Calculated properties

compound; space group; system; experimental value; functional; theoretical band gap [eV]
Ge₃As₂P; C2/m; -; -; LDA; 0.46
NiPt; P2/m; -; Pt0.5Ni0.5 (alloy, disordered fcc, Fm-3m): band gap 0 eV (a metal, no gap); GGA-PBEsol; 0.00
KNCO; R3m; (11-20) surface, 12.5 Å film; -; GGA-PBEsol; 4.29
Ti₅Zn₂Al; I4/mmm; -; -; GGA-PBEsol; 0.00
MgCd2S2Te; P3m1; (11-20) surface, 8.5 Å film; -; HISS+SOC; 2.58
CoNi3; Imm2; (100) surface, 7.3 Å film; -; r²SCAN; 0.00
Sc₃Pd₂; P4/mbm; (100) surface plane, 3.6 Å thick film; -; HSE06; 0.00
zinc-blende aluminum arsenide; F4̄3m; (110) surface plane, 12.1 Å thick film; bulk AlAs (F-43m): band gap 2.16 eV (298 K); TPSS; 1.07
Bi₂SbAs₅Te₆; Pm; -; -; HSE06; 0.00
BaAl2S4; I422; (100) surface, 3.8 Å film; bulk BaAl2S4 (cubic, Pa-3): band gap 4.1 eV; HSEsol+SOC; 3.98
SrTl; Pm3̄m; (110) surface plane, 11.4 Å thick film; -; HSE06; 0.00
Ge₃Si₄C₃; Cm; -; -; HSE12; 0.00